1. amorphous gallium zinc oxide with an atomic Ga:Zn ratio of 2:1, O atom (bonded to 2 Ga and 1 Zn; 3.09 Å from the defect) at interstitial H (charge -1; as a hydroxyl; nearest metals Ga at 2.5 Å, Zn at 2.5 Å, Zn at 2.5 Å, Ga at 3.0 Å and Ga at 3.0 Å): DFT (r2SCAN) (remark: such values missed their lab check; a learned potential made the glass; metals trap two of the electrons; includes a lasting rearrangement of the glass) ¹⁷O QCC (C_Q) 5.15 MHz, quadrupolar asymmetry 0.74
2. amorphous In-Ga oxide (In:Ga = 1:5), O atom (bonded to 1 In and 2 Ga; 2.80 Å from the defect) at an O vacancy holding one H (charge +1; as H on metal; the missing O was bonded to 1 In and 2 Ga; nearest metals Ga at 1.7 Å, In at 2.2 Å, Ga at 2.8 Å, Ga at 3.0 Å and Ga at 3.3 Å): DFT (r2SCAN) (remark: such values missed their lab check; a learned potential made the glass; includes a lasting rearrangement of the glass) ¹⁷O QCC (C_Q) 2.58 MHz, quadrupolar asymmetry 0.48
3. amorphous Ga-Zn oxide (Ga:Zn = 1:1), O atom (bonded to 2 Ga and 1 Zn; 3.39 Å from the defect) at an O vacancy (charge +2; the missing O was bonded to 2 Ga and 1 Zn; nearest metals Ga at 1.6 Å, Ga at 2.0 Å, Zn at 2.0 Å, Zn at 3.0 Å and Zn at 3.4 Å): LAK on r²SCAN geometries (remark: such values missed their lab check; a learned potential made the glass; includes a lasting rearrangement of the glass; the sign means little, as η is near 1) ¹⁷O QCC (C_Q) 3.96 MHz
4. amorphous In-Ga-Zn oxide (In:Ga:Zn = 2:3:1), O atom (bonded to 1 In and 2 Ga; 3.55 Å from the defect) at an O vacancy (charge 0; the missing O was bonded to 1 In and 2 Ga; nearest metals Ga at 1.6 Å, In at 1.7 Å, Ga at 2.2 Å, Zn at 2.9 Å and In at 3.1 Å): HSE06 on r²SCAN geometries (remark: such values missed their lab check; a learned potential made the glass) ¹⁷O QCC (C_Q) 5.57 MHz
5. non-crystalline InGaZnO4 formed by cooling at 270 kelvin per picosecond, O atom (bonded to 1 In and 2 Ga; 3.68 Å from the defect) at an O vacancy with one H 2.1 Å away (charge -1; as H on metal; the missing O was bonded to 1 Ga and 3 Zn; the metals nearest to the vacant site are Ga at 1.7 Å, Zn at 1.8 Å, Zn at 2.0 Å, Zn at 2.6 Å and Zn at 2.7 Å): DFT (r2SCAN) (remark: such values missed their lab check; a learned potential made the glass; it may ionize in a larger cell; metals trap two of the electrons, and in HSE06 such forms are almost never as stable as charge +1; includes a lasting rearrangement of the glass) ¹⁷O QCC (C_Q) 4.38 MHz, quadrupolar asymmetry 0.35
6. amorphous indium gallium oxide with an atomic In:Ga ratio of 2:1, O atom (bonded to 3 In and 1 Ga at 1.93 to 2.26 Å), sample 4, generated by quenching, no defect introduced: DFT (r2SCAN) (remark: such values missed their lab check; a learned potential made the glass) ¹⁷O QCC (C_Q) -2.30 MHz, quadrupolar asymmetry 0.39
7. amorphous gallium zinc oxide with an atomic Ga:Zn ratio of 5:1, O atom (neighbours Ga at 1.89 Å (which has 4 O), Ga at 1.91 Å (5 O), Ga at 2.05 Å (5 O); 2.55 Å from the defect) at an O vacancy (charge +2; the missing O was bonded to 3 Ga and 1 Zn; nearest metals Ga at 1.9 Å, Ga at 2.3 Å, Zn at 2.5 Å, Ga at 2.8 Å and Ga at 3.0 Å): DFT (r2SCAN) (remark: such values missed their lab check; a learned potential made the glass; includes a lasting rearrangement of the glass) ¹⁷O QCC (C_Q) 6.98 MHz, quadrupolar asymmetry 0.74
8. amorphous In-Ga-Zn oxide (In:Ga:Zn = 3:2:1), O atom (neighbours Ga at 1.88 Å (which has 4 O), Ga at 2.01 Å (5 O), In at 2.13 Å (5 O), In at 2.48 Å (5 O); 3.34 Å from the defect) at an O vacancy holding one H (charge +1; as H on metal; the missing O was bonded to 1 In, 1 Ga and 2 Zn; nearest metals In at 2.0 Å, Zn at 2.1 Å, Zn at 2.3 Å, Ga at 2.5 Å and In at 3.6 Å): LAK on r²SCAN geometries (remark: such values missed their lab check; a learned potential made the glass; includes a lasting rearrangement of the glass) ¹⁷O QCC (C_Q) 2.83 MHz, quadrupolar asymmetry 0.74
9. amorphous indium zinc oxide with an atomic In:Zn ratio of 2:1, O atom (bonded to 3 In and 1 Zn; 3.10 Å from the defect) at interstitial H (charge -1; as H on metal; nearest metals Zn at 2.0 Å, In at 2.0 Å, Zn at 2.0 Å, Zn at 2.3 Å and Zn at 3.1 Å): LAK on r²SCAN geometries (remark: such values missed their lab check; a learned potential made the glass; it may ionize in a larger cell; usually not the lowest form at this charge) ¹⁷O QCC (C_Q) 1.67 MHz
10. amorphous 1:4:1 indium-gallium-zinc oxide, O atom (bonded to 2 In and 2 Zn at 1.96 to 2.26 Å), sample 8, generated by quenching, no defect introduced: HSE06 on r²SCAN geometries (remark: such values missed their lab check; a learned potential made the glass; the sign means little, as η is near 1) ¹⁷O QCC (C_Q) 2.03 MHz
11. amorphous gallium zinc oxide with an atomic Ga:Zn ratio of 1:5, O atom (bonded to 1 Ga and 2 Zn; 3.75 Å from the defect) at interstitial H (charge +1; as a hydroxyl; nearest metals Zn at 2.4 Å, Zn at 2.5 Å, Zn at 2.5 Å, Zn at 2.6 Å and Zn at 2.6 Å): LAK on r²SCAN geometries (remark: such values missed their lab check; a learned potential made the glass) ¹⁷O QCC (C_Q) 4.07 MHz
12. amorphous indium zinc oxide with an atomic In:Zn ratio of 1:2, O atom (bonded to 1 In and 3 Zn; 3.88 Å from the defect) at two interstitial H from a split H2 (charge 0; as one H on metal and a hydroxyl; the metals nearest to either H are Zn at 1.6 Å, Zn at 2.4 Å, Zn at 2.4 Å, Zn at 2.5 Å and In at 2.6 Å): LAK on r²SCAN geometries (remark: such values missed their lab check; a learned potential made the glass) ¹⁷O QCC (C_Q) -2.86 MHz
13. amorphous indium gallium oxide with an atomic In:Ga ratio of 1:2, O atom (bonded to 1 In and 2 Ga; 2.72 Å from the defect) at interstitial H (charge -1; as H on metal; nearest metals Ga at 1.6 Å, Ga at 2.2 Å, Ga at 2.6 Å, In at 2.8 Å and Ga at 3.1 Å): DFT (r2SCAN) (remark: such values missed their lab check; a learned potential made the glass; usually not the lowest form at this charge) ¹⁷O QCC (C_Q) -4.68 MHz, quadrupolar asymmetry 0.68